{"compound": "monolayer antimonene stacked on monolayer HgI2", "method": "HSE06 with r2SCAN's spin-orbit shift", "computed energy gap of HgI2 [eV]": 2.56, "computed energy gap of antimonene [eV]": 1.47}
{"compound": "MgI2 on ZrSe2", "method": "HSE06 with r2SCAN's spin-orbit shift", "computed energy gap of ZrSe2 [eV]": 1.08, "computed energy gap of MgI2 [eV]": 4.25}